Computed values

Compound; Space group; Functional; Volume per atom [Å³/atom]
In2AlSb3; I-4m2; PET-OMat-S (machine-learned potential); 34.3